Computed values

compound  space group  method  energy of mixing from Sc2Si2O7 and Sc2Ti2O7 in the C2/m structure [meV/atom]
Sc2TiSiO7  No. 8  DFT (PBEsol)  6.398